First-principles data

Formula	Symmetry	System	Functional	Remark	Result	experimental value
TiRhPtAl	I-4m2, no. 119	on the lattice of TiCoPtAl	r2SCAN-L	doubtful: the average over energy may be far from the value at the Fermi level itself, and can even change the other way	DOS within ~0.2 eV of E_F 0.403 states/eV per atom	-
TiAg3	P63/mmc	+2% biaxial strain in the (0001) plane	HSE03	-	net magnetization 0.5 μ_B/atom	-
WTi3C4	Amm2, no. 38	-	r2SCAN+SOC	-	V/N 13 Å^3/atom	-
Al3P2As	I-4m2, no. 119	-	GW (G0W0 from PBE)	-	theoretical smallest direct gap 2.622 eV	-
half-Heusler HfPtGe	-	at 5 GPa	DFT (r2SCAN)	-	unit-cell edge length a 6.070 Å; crystallographic density D_x 13.25 g cm⁻³; mean distance to the closest neighbouring atom 2.628 Å; distance from germanium to the closest atom in its first coordination shell 2.628 Å; maximum first-shell Ge–neighbour separation r_max 2.628 Å; ΔV/V_0 -2.773 %	-
Cs4I3F	Pm-3m, no. 221	-	PET-OMAD-S (machine-learned potential)	-	G_H 5.16 GPa; polycrystalline Young's modulus (Hill) 13.41 GPa; maximum zone-centre vibrational frequency of the computational cell 79.87 cm⁻¹; ν_VRH 0.299; polycrystalline longitudinal sound velocity 2.179 km s⁻¹; speed of sound (shear waves, polycrystal) 1.166 km s⁻¹	-
In2Ga3AsSb4	Imm2, no. 44	-	hybrid DFT (HSE06)	doubtful: the gap is so narrow that the bands may be inverted	electron effective mass 0.02 m₀	-
ScBiSbInO6	R3	at 2 GPa	GLLB-SC	-	theoretical smallest direct gap 5.090 eV	-
Sc3N2	P-3m1, no. 164	-	hybrid DFT (HSE06)	-	B_0 133 GPa	-
WH	P63/mmc, no. 194	-	HISS+SOC	-	theoretical electronic band gap 0.0 eV	-
CdSnGeZnSe4	Pm, no. 6	-	MACE-MPA-0 (machine-learned potential)	without LO-TO splitting	highest phonon wavenumber at q = 0 (without LO–TO splitting) 210 cm⁻¹	-
Cs3RbAu2As2	Pm	on the lattice of Cs3RbAu2Sb2	revM11	-	theoretical electronic band gap 4.7 eV	-
ZrSnPt6	Fm-3m	-	PET-OMAD-S (machine-learned potential)	-	speed of sound (shear waves, polycrystal) 2.154 km s⁻¹; Debye temperature Θ_D from the average sound velocity 285.4 K	-
ordered Ga0.25Al0.75N	P3m1, no. 156	+2.4% uniaxial strain along [0001]	DFT-PBEsol	-	strain energy E_s 6.331 meV atom⁻¹; applied uniaxial stress (σ > 0 for tension) 8.103 GPa	-
MgMoAu2	P4/mmm, no. 123	on the lattice of MgMoIr2	hybrid DFT (HSE06)	-	DOS within ~0.2 eV of E_F 0.337 states/eV per atom; average Fermi velocity 7.120 10⁵ m/s	-
zinc-blende CdSe	-	+1% biaxial strain in the (110) plane	DFT (r2SCAN)	-	theoretical electronic band gap 0.9 eV	unstrained CdSe (sphalerite, F-43m): band gap 1.7 eV (300 K, direct)
CsAsN2	Fd-3m	-	DFT-PBEsol	doubtful: two programs disagree under PBEsol; without LO-TO splitting	highest phonon wavenumber at q = 0 (without LO–TO splitting) 1094 cm⁻¹	-
MgBePb2As4	I-4, no. 82	-	PET-OMAD-S (machine-learned potential)	without LO-TO splitting	highest phonon wavenumber at q = 0 (without LO–TO splitting) 510 cm⁻¹	-
LuMoN3	Cmcm, no. 63	-	DFT-PBEsol	-	crystallographic density D_x 8.177 g cm⁻³; mean distance to the closest neighbouring atom 1.936 Å; unit-cell edge length a 3.383 Å; lattice parameter b 12.77 Å; c-axis length 5.886 Å; mean bond length between the Lu site and its 5 nearest neighbours 2.331 Å	-
HfPt	P21/m, no. 11	-	vdW-DF2	-	formation energy from the elements -1.1 eV/atom	HfPt (phase not stated): formation enthalpy -226.7 kJ/mol (crystal structure not reported)
CaPtAl3	I4mm	-	vdW-DF3-opt1	-	formation energy from the elements -0.7 eV/atom	-
Sc2Co2MnRuGe4	C222, no. 21	-	SCAN	not the ground state	DOS within ~0.2 eV of E_F 0.502 states/eV per atom; spin polarization near the Fermi level 11.78 %; maximum local spin moment 3.331 Bohr magnetons	-
Hf2GeN4	I-42d	-2.4% uniaxial strain along [001]	hybrid DFT (HSE06)	-	theoretical electronic band gap 2.7 eV	-
La3NAs2	Immm, no. 71	-	hybrid DFT (HSE06)	-	lowest optical-branch frequency at the BZ center (negative for an imaginary mode) -170.1 cm⁻¹	-